Calculated properties

K₆Fe₂O₅ (Cm, No. 8), neutral V_{K} (4-fold site), calculated in a cell of 26 atoms by GGA-PBEsol -> net spin magnetic moment per cell 1 μ_B, maximum spin magnetic moment on a single atom 3.020 μ_B
YSeF (P21/m), Sb substituting for Se (site 4 of 4), 1 in 16 by DFT-LDA (remark: doubtful) -> net spin magnetic moment per cell 0.333 μ_B, maximum spin magnetic moment on a single atom 0.187 μ_B
MgCd₅Te₆ (P4̄m2, No. 115), Cl_{Te} (site 1 of 3), site fraction 1/12 by HSE (remark: doubtful) -> net spin magnetic moment per cell 0.000 μ_B, maximum spin magnetic moment on a single atom 0.000 μ_B
BaClBr (Pnma, No. 62), neutral V_{Br}, calculated in a cell of 24 atoms by r²SCAN -> net spin magnetic moment per cell 1 μ_B, maximum spin magnetic moment on a single atom 0.044 μ_B
bixbyite In2O3 (Ia-3), Sr substituting for In (site 2 of 2), 1 in 16 by DD-RSH-CAM -> net spin magnetic moment per cell 1 μ_B
BaFe₂B₂O₇ (R32, No. 155), S_{O} (2-fold site), site fraction 1/28 by mBEEF (remark: not the ground state) -> net spin magnetic moment per cell 40 μ_B, maximum spin magnetic moment on a single atom 4.112 μ_B
HfTiSnS₆ (P3m1, No. 156), neutral V_{Hf}, calculated in a cell of 36 atoms by r2SCAN+D3(BJ)-ATM (remark: doubtful: the moment doesn't fit the electron count, so bands are partly filled on this k-mesh) -> net spin magnetic moment per cell 3.778 μ_B, maximum spin magnetic moment on a single atom 0.553 μ_B
bridgmanite (MgSiO3) (Pnma), Mo substituting for Mg, 1 in 8 by mTASK -> net spin magnetic moment per cell 1.996 μ_B, maximum spin magnetic moment on a single atom 1.908 μ_B
B₃P₂As (P3m1, No. 156), neutral V_{P} (site 1 of 2), calculated in a cell of 24 atoms by N12 (remark: doubtful: the cell, or its vacuum, may be too small for this result) -> net spin magnetic moment per cell 0.999 μ_B, maximum spin magnetic moment on a single atom 0.311 μ_B
HNiOCl (Cm), Pd substituting for Ni, 1 in 9 by r²SCAN -> net spin magnetic moment per cell 14 μ_B, maximum spin magnetic moment on a single atom 1.626 μ_B
Ba3ZrTi2O9 (P-3m1), neutral Zr-on-Ba antisite (site 2 of 2), 30-atom cell by PBEsol+SOC (remark: doubtful: the moment doesn't fit the electron count, so bands are partly filled on this k-mesh) -> net spin magnetic moment per cell 0.703 μ_B, maximum spin magnetic moment on a single atom 0.263 μ_B, maximum absolute m_orb over all atomic sites 0.033 μ_B
Ag₂CO₃ (P6̄, No. 174), In_{C} (site 3 of 3), site fraction 1/6 by GGA-PBEsol -> net spin magnetic moment per cell 0.941 μ_B, maximum spin magnetic moment on a single atom 0.064 μ_B
Sr₂SnO₄ (P4₂/ncm, No. 138), Re_{Sr}, site fraction 1/8 by MGGAC -> net spin magnetic moment per cell 3.007 μ_B, maximum spin magnetic moment on a single atom 2.368 μ_B
wolframite-type ScTaO₄, Re_{Ta}, site fraction 1/4 by r²SCAN -> net spin magnetic moment per cell 2 μ_B
ScCd₃InO₆ (R3m, No. 160), Pb_{In}, site fraction 1/4 by SCAN+rVV10 (remark: doubtful: the moment doesn't fit the electron count, so bands are partly filled on this k-mesh) -> net spin magnetic moment per cell 0.557 μ_B, maximum spin magnetic moment on a single atom 0.112 μ_B
Fr₂LiInCl₆ (Fm3̄m, No. 225), Zn_{In}, site fraction 1/4 by TASK -> net spin magnetic moment per cell 0.995 μ_B, maximum spin magnetic moment on a single atom 0.107 μ_B
KPbIrH₆ (P3m1, No. 156), neutral V_{K}, calculated in a cell of 72 atoms by r²SCAN -> net spin magnetic moment per cell 1 μ_B, maximum spin magnetic moment on a single atom 0.102 μ_B
Ga2Al4P3Sb3 (P-4m2), neutral P-on-Al antisite (site 1 of 2), 24-atom cell by r²SCAN -> net spin magnetic moment per cell 0.000 μ_B, maximum spin magnetic moment on a single atom 0.000 μ_B
Sc₃IrO₇ (C222₁, No. 20), neutral Sc_{Ir}, calculated in a cell of 44 atoms by HSE12s (remark: not the ground state) -> net spin magnetic moment per cell 8 μ_B, maximum spin magnetic moment on a single atom 1.402 μ_B
NaPbIrH₆ (F4̄3m, No. 216), Ni_{Ir}, site fraction 1/4 by r²SCAN (remark: doubtful: the moment doesn't fit the electron count, so bands are partly filled on this k-mesh) -> net spin magnetic moment per cell 0.852 μ_B, maximum spin magnetic moment on a single atom 0.357 μ_B
Sr3Fe2GaO9 (P-3m1), neutral O vacancy (next to 2 Fe), 45-atom cell by HISS -> net spin magnetic moment per cell 23 μ_B, maximum spin magnetic moment on a single atom 3.597 μ_B
Rb₄TlF₅ (I4, No. 79), neutral V_{Tl}, calculated in a cell of 40 atoms by WC -> net spin magnetic moment per cell 1 μ_B, maximum spin magnetic moment on a single atom 0.369 μ_B
quadruple perovskite YMn₃Al₄O₁₂, Ge_{Mn}, site fraction 1/6 by GGA-PBEsol (remark: not the ground state; doubtful: the moment doesn't fit the electron count, so bands are partly filled on this k-mesh) -> net spin magnetic moment per cell 20.51 μ_B, maximum spin magnetic moment on a single atom 4.202 μ_B
InAl₄P₂As₃ (I4̄m2, No. 119), Ti_{In}, site fraction 1/5 by r2SCAN+rVV10 -> net spin magnetic moment per cell 1 μ_B, maximum spin magnetic moment on a single atom 0.858 μ_B
Mn₂Cr₃GaS₈ (R3̄m, No. 166), neutral V_{Cr}, calculated in a cell of 28 atoms by vdW-DF -> net spin magnetic moment per cell 2 μ_B, maximum spin magnetic moment on a single atom 3.942 μ_B
NiWO4 (P2/c), Cl substituting for O (next to 1 Ni and 2 W), 1 in 16 by optPBE-vdW (remark: not the ground state) -> net spin magnetic moment per cell 7 μ_B, maximum spin magnetic moment on a single atom 1.464 μ_B
BiNiF₆ (R3̄, No. 148), Mn_{Ni}, site fraction 1/4 by HSEsol (remark: doubtful) -> net spin magnetic moment per cell 7 μ_B
Cs₂KInCl₆ (Fm3̄m, No. 225), Pb_{In}, site fraction 1/4 by rMS-RPBEl -> net spin magnetic moment per cell 0.997 μ_B, maximum spin magnetic moment on a single atom 0.263 μ_B
Bi4Si3O12 (I-43d), Mg substituting for Bi, 1 in 8 by DFT-LDA (remark: doubtful: the moment doesn't fit the electron count, so bands are partly filled on this k-mesh) -> net spin magnetic moment per cell 0.802 μ_B, maximum spin magnetic moment on a single atom 0.038 μ_B
Ga₂AlBN₄ (P4̄2m, No. 111), neutral V_{N}, calculated in a cell of 32 atoms by DFT-LDA -> net spin magnetic moment per cell 0.998 μ_B, maximum spin magnetic moment on a single atom 0.289 μ_B
Mg₇NiO₈ (P4/mmm, No. 123), In_{Mg} (site 3 of 4), site fraction 1/28 by r2SCAN+rVV10 -> net spin magnetic moment per cell 7 μ_B, maximum spin magnetic moment on a single atom 1.501 μ_B
Ba₂BiTaO₆ (R3̄, No. 148), Ir_{Ta}, site fraction 1/4 by GAM -> net spin magnetic moment per cell 1.999 μ_B, maximum spin magnetic moment on a single atom 1.153 μ_B